r2SCAN predicts that a Zn atom (bonded to 4 O; 3.39 Å from the defect) at interstitial H (charge +1; as a hydroxyl; nearest metals Ga at 2.4 Å, Zn at 2.6 Å, Ga at 2.6 Å, Ga at 3.1 Å and Zn at 3.1 Å) in amorphous InGaZnO4 (remark: not checked against measurements; a learned potential made the glass; without the cell's charged background, about 0.2 eV higher per unit of positive charge; with the core hole its sign may differ) has an initial-state Zn 1s core-level binding energy shift relative to the Zn average in the defect-free film of 0.17 eV and an initial-state ΔBE(Zn 1s) vs. the same atom without the defect of -0.02 eV.